DFT results

Mg8La in #139 | optB88-vdW | density of states N(E) averaged over approximately E_F ± 0.2 eV: 0.372 states/eV per atom
K2SrZn2S4 in #12, sulfur-site oxygen (O_S) (3-fold site), 1 in 24 | HSE06 | calculated width of the largest electronic gap close to E_F: 3.051 eV | calculated E_LUMO − E_HOMO: 3.051 eV
ZrTi2Sn2S10 in #12 | r2SCAN+D3(BJ) | average spacing between neighboring layers: 5.864 Å
Ba4RhAs in P-1 | GGA-PBEsol | a: 4.570 Å | cell length b: 8.037 Å | mass per unit volume: 4.324 g/cm3 | ⟨d_NN⟩: 3.069 Å | average distance from As to its 6 nearest neighbors: 3.181 Å
Rh2Zn in I4/mmm, Al substituting for Zn, 1 in 9 | N12 | density of states N(E) averaged over approximately E_F ± 0.4 eV: 1.182 states/eV per atom
ScCu4In in F-43m, Ni substituting for Cu, 1 in 16 | r2SCAN+rVV10 | substitutional energy: 0.03 eV
In7As4Sb3 in R3 | PET-OMat-S (machine-learned potential) | polycrystalline shear modulus in the Voigt-Reuss-Hill approximation: 21.73 GPa | Young's modulus (Voigt–Reuss–Hill average): 55.71 GPa | elastic constant C11: 76.57 GPa | elastic constant C12: 27.98 GPa | elastic constant C13: 23.00 GPa | elastic constant C33: 82.23 GPa
Pd3Ni7 in #12 | PET-OMat-S (machine-learned potential) | bulk modulus B_0: 189 GPa